[DFT-HSE06] beta-Si3N4 (P63/m), Al on Si's site next to interstitial O, charge +1, spin 1, about C1 symmetry, nucleus: N with 3 Si at 1.74 to 1.76 Å, 2.8 Å from the atom with the most spin: principal ¹⁴N hyperfine value (smallest in size) = 0.56 MHz, principal ¹⁴N hyperfine value (middle in size) = 0.59 MHz, principal ¹⁴N hyperfine value (largest in size) = 12.5 MHz, core-polarization part of the isotropic ¹⁴N hyperfine coupling = -3.92 MHz